First-principles data

Electrons as charge carriers in wakefieldite (YVO4) was studied in r2SCAN with spin–orbit coupling, where its Seebeck coefficient at 600 K (doping 1e+18 per cm³) equals -609 μV/K, its Seebeck coefficient at 600 K (doping 1e+19 per cm³) equals -412 μV/K, its Seebeck coefficient at 600 K (doping 1e+20 per cm³) equals -221 μV/K and its Seebeck coefficient at 600 K (doping 1e+21 per cm³) equals -74 μV/K.

Within HSE06 with spin–orbit coupling, valence-band holes in KScF4 (C2/m) (remark: The holes are so heavy that they may hop rather than move in bands, which the calculation assumes) is found to have a Seebeck coefficient at 600 K (doping 1e+18 per cm³) of 858 μV/K, a Seebeck coefficient at 600 K (doping 1e+19 per cm³) of 660 μV/K, a Seebeck coefficient at 600 K (doping 1e+20 per cm³) of 461 μV/K and a Seebeck coefficient at 600 K (doping 1e+21 per cm³) of 262 μV/K.

Valence-band holes in Y2AlF9 (P-3m1) was studied in r2SCAN with spin–orbit coupling (remark: The holes are so heavy that they may hop rather than move in bands, which the calculation assumes), where its Seebeck coefficient at 600 K (doping 1e+18 per cm³) equals 863 μV/K, its Seebeck coefficient at 600 K (doping 1e+19 per cm³) equals 664 μV/K, its Seebeck coefficient at 600 K (doping 1e+20 per cm³) equals 466 μV/K and its Seebeck coefficient at 600 K (doping 1e+21 per cm³) equals 267 μV/K.

Within HSE06 with spin–orbit coupling, electrons in CaGe2O5 (P-1) is found to have a Seebeck coefficient at 600 K (doping 1e+18 per cm³) of -451 μV/K, a Seebeck coefficient at 600 K (doping 1e+19 per cm³) of -257 μV/K and a Seebeck coefficient at 600 K (doping 1e+20 per cm³) of -95 μV/K.

Within r2SCAN with spin–orbit coupling, electrons in CaLaNS (R3m) is found to have a Seebeck coefficient at 600 K (doping 1e+18 per cm³) of -652 μV/K, a Seebeck coefficient at 600 K (doping 1e+19 per cm³) of -454 μV/K, a Seebeck coefficient at 600 K (doping 1e+20 per cm³) of -260 μV/K and a Seebeck coefficient at 600 K (doping 1e+21 per cm³) of -96 μV/K.

Within HSE06 with spin–orbit coupling, valence-band holes in pyrargyrite (Ag3SbS3) is found to have a Seebeck coefficient at 600 K (doping 1e+18 per cm³) of 488 μV/K, a Seebeck coefficient at 600 K (doping 1e+19 per cm³) of 293 μV/K and a Seebeck coefficient at 600 K (doping 1e+20 per cm³) of 121 μV/K.

Within r2SCAN with spin–orbit coupling, electrons as charge carriers in BiAlAsO6 (P-31c) (remark: The undoped crystal's own electrons and holes change the coefficient by 10 μV/K or more up to 10²¹ per cm³ at 300 K, up to 10²¹ at 600 K and up to 10²¹ at 900 K, and the second set's often at heavier doping and lower temperature too. Those values, of which some even have their sign reversed, hang on the overlap, and on giving electrons and holes the same relaxation time. r2SCAN can close a real gap. HSE06 gives these bands no gap) is found to have a Seebeck coefficient at 600 K (doping 1e+18 per cm³) of 6 μV/K, a Seebeck coefficient at 600 K (doping 1e+19 per cm³) of 6 μV/K, a Seebeck coefficient at 600 K (doping 1e+20 per cm³) of 5 μV/K and a Seebeck coefficient at 600 K (doping 1e+21 per cm³) of -7 μV/K.

Holes in rock-salt PbTe (Fm-3m) was studied in r2SCAN with spin–orbit coupling (remark: The undoped crystal's own electrons and holes change the coefficient by 10 μV/K or more up to 10¹⁸ per cm³ at 300 K, up to 10¹⁹ at 600 K and up to 10²⁰ at 900 K, and the second set's often at heavier doping and lower temperature too. Those values hang on the gap, and on giving electrons and holes the same relaxation time. r2SCAN usually makes a gap too narrow. HSE06 gives these bands a gap of 0.19 eV), where its Seebeck coefficient at 600 K (doping 1e+18 per cm³) equals 21 μV/K, its Seebeck coefficient at 600 K (doping 1e+19 per cm³) equals 243 μV/K, its Seebeck coefficient at 600 K (doping 1e+20 per cm³) equals 229 μV/K and its Seebeck coefficient at 600 K (doping 1e+21 per cm³) equals 102 μV/K.

Electrons as charge carriers in WZ InP was studied in r2SCAN with spin–orbit coupling, where its Seebeck coefficient at 600 K (doping 1e+18 per cm³) equals -282 μV/K, its Seebeck coefficient at 600 K (doping 1e+19 per cm³) equals -119 μV/K and its Seebeck coefficient at 600 K (doping 1e+20 per cm³) equals -73 μV/K.

Within HSE06 with spin–orbit coupling, electrons as charge carriers in AlVMoO7 (Pnma) is found to have a Seebeck coefficient at 600 K (doping 1e+18 per cm³) of -746 μV/K, a Seebeck coefficient at 600 K (doping 1e+19 per cm³) of -548 μV/K, a Seebeck coefficient at 600 K (doping 1e+20 per cm³) of -348 μV/K and a Seebeck coefficient at 600 K (doping 1e+21 per cm³) of -140 μV/K.

Electrons as charge carriers in CaZnGe (P-6m2) was studied in r2SCAN with spin–orbit coupling (remark: The undoped crystal's own electrons and holes change the coefficient by 10 μV/K or more up to 10²¹ per cm³ at 300 K, up to 10²¹ at 600 K and up to 10²¹ at 900 K, and the second set's often at heavier doping and lower temperature too. Those values, of which some even have their sign reversed, hang on the overlap, and on giving electrons and holes the same relaxation time. r2SCAN can close a real gap. HSE06 gives these bands no gap), where its Seebeck coefficient at 600 K (doping 1e+18 per cm³) equals -7 μV/K, its Seebeck coefficient at 600 K (doping 1e+19 per cm³) equals -7 μV/K, its Seebeck coefficient at 600 K (doping 1e+20 per cm³) equals -7 μV/K and its Seebeck coefficient at 600 K (doping 1e+21 per cm³) equals -6 μV/K.

Electrons as charge carriers in Ba3Te2S (P-3m1) was studied in HSE06 with spin–orbit coupling, where its Seebeck coefficient at 600 K (doping 1e+18 per cm³) equals -581 μV/K, its Seebeck coefficient at 600 K (doping 1e+19 per cm³) equals -384 μV/K, its Seebeck coefficient at 600 K (doping 1e+20 per cm³) equals -195 μV/K and its Seebeck coefficient at 600 K (doping 1e+21 per cm³) equals -56 μV/K.

Valence-band holes in Bi2OS2 (P4/nmm) was studied in HSE06 with spin–orbit coupling, where its Seebeck coefficient at 600 K (doping 1e+18 per cm³) equals 505 μV/K, its Seebeck coefficient at 600 K (doping 1e+19 per cm³) equals 351 μV/K, its Seebeck coefficient at 600 K (doping 1e+20 per cm³) equals 154 μV/K and its Seebeck coefficient at 600 K (doping 1e+21 per cm³) equals 35 μV/K.

Within r2SCAN with spin–orbit coupling, holes in CsCu2Cl3 (Cmcm) (remark: The holes are so heavy that they may hop rather than move in bands, which the calculation assumes) is found to have a Seebeck coefficient at 600 K (doping 1e+18 per cm³) of 843 μV/K, a Seebeck coefficient at 600 K (doping 1e+19 per cm³) of 644 μV/K, a Seebeck coefficient at 600 K (doping 1e+20 per cm³) of 447 μV/K and a Seebeck coefficient at 600 K (doping 1e+21 per cm³) of 253 μV/K.

Valence-band holes in BaGaAsO (P63mc) was studied in HSE06 with spin–orbit coupling, where its Seebeck coefficient at 600 K (doping 1e+18 per cm³) equals 527 μV/K, its Seebeck coefficient at 600 K (doping 1e+19 per cm³) equals 334 μV/K, its Seebeck coefficient at 600 K (doping 1e+20 per cm³) equals 175 μV/K and its Seebeck coefficient at 600 K (doping 1e+21 per cm³) equals 77 μV/K.

Valence-band holes in MgCdZn2O4 (I-42m) was studied in HSE06 with spin–orbit coupling, where its Seebeck coefficient at 600 K (doping 1e+18 per cm³) equals 760 μV/K, its Seebeck coefficient at 600 K (doping 1e+19 per cm³) equals 562 μV/K, its Seebeck coefficient at 600 K (doping 1e+20 per cm³) equals 368 μV/K and its Seebeck coefficient at 600 K (doping 1e+21 per cm³) equals 195 μV/K.

Holes in SrMg2N2 (P-3m1) was studied in r2SCAN with spin–orbit coupling, where its Seebeck coefficient at 600 K (doping 1e+18 per cm³) equals 785 μV/K, its Seebeck coefficient at 600 K (doping 1e+19 per cm³) equals 587 μV/K, its Seebeck coefficient at 600 K (doping 1e+20 per cm³) equals 390 μV/K and its Seebeck coefficient at 600 K (doping 1e+21 per cm³) equals 204 μV/K.

Within HSE06 with spin–orbit coupling, holes in LaOS (Cmce) is found to have a Seebeck coefficient at 600 K (doping 1e+18 per cm³) of 614 μV/K, a Seebeck coefficient at 600 K (doping 1e+19 per cm³) of 415 μV/K, a Seebeck coefficient at 600 K (doping 1e+20 per cm³) of 217 μV/K and a Seebeck coefficient at 600 K (doping 1e+21 per cm³) of 48 μV/K.

Valence-band holes in In2SnTe (I-42d) was studied in HSE06 with spin–orbit coupling, where its Seebeck coefficient at 600 K (doping 1e+18 per cm³) equals -22 μV/K, its Seebeck coefficient at 600 K (doping 1e+19 per cm³) equals 315 μV/K, its Seebeck coefficient at 600 K (doping 1e+20 per cm³) equals 168 μV/K and its Seebeck coefficient at 600 K (doping 1e+21 per cm³) equals 64 μV/K.

Electrons as charge carriers in ErAgS2 (I41md) was studied in HSE06, where its Seebeck coefficient at 600 K (doping 1e+18 per cm³) equals -420 μV/K, its Seebeck coefficient at 600 K (doping 1e+19 per cm³) equals -229 μV/K, its Seebeck coefficient at 600 K (doping 1e+20 per cm³) equals -90 μV/K and its Seebeck coefficient at 600 K (doping 1e+21 per cm³) equals -90 μV/K.

Within HSE06 with spin–orbit coupling, electrons as charge carriers in La3BiTe3 (R-3) is found to have a Seebeck coefficient at 600 K (doping 1e+18 per cm³) of -387 μV/K, a Seebeck coefficient at 600 K (doping 1e+19 per cm³) of -346 μV/K, a Seebeck coefficient at 600 K (doping 1e+20 per cm³) of -172 μV/K and a Seebeck coefficient at 600 K (doping 1e+21 per cm³) of -61 μV/K.

Holes in LaAg2BiO2Se2 (P4mm) was studied in HSE06 with spin–orbit coupling, where its Seebeck coefficient at 600 K (doping 1e+18 per cm³) equals 727 μV/K, its Seebeck coefficient at 600 K (doping 1e+19 per cm³) equals 530 μV/K, its Seebeck coefficient at 600 K (doping 1e+20 per cm³) equals 333 μV/K and its Seebeck coefficient at 600 K (doping 1e+21 per cm³) equals 146 μV/K.

Valence-band holes in Cu2Al2Te3S (C2) was studied in HSE06 with spin–orbit coupling, where its Seebeck coefficient at 600 K (doping 1e+18 per cm³) equals 562 μV/K, its Seebeck coefficient at 600 K (doping 1e+19 per cm³) equals 368 μV/K, its Seebeck coefficient at 600 K (doping 1e+20 per cm³) equals 204 μV/K and its Seebeck coefficient at 600 K (doping 1e+21 per cm³) equals 102 μV/K.

Electrons as charge carriers in In8As7P (F-43m) was studied in r2SCAN with spin–orbit coupling (remark: The undoped crystal's own electrons and holes change the coefficient by 10 μV/K or more up to 10¹⁸ per cm³ at 600 K and up to 10¹⁸ at 900 K, and the second set's often at heavier doping and lower temperature too. Those values hang on the gap, and on giving electrons and holes the same relaxation time. r2SCAN usually makes a gap too narrow. HSE06 gives these bands a gap of 0.47 eV), where its Seebeck coefficient at 600 K (doping 1e+18 per cm³) equals -127 μV/K and its Seebeck coefficient at 600 K (doping 1e+19 per cm³) equals -65 μV/K.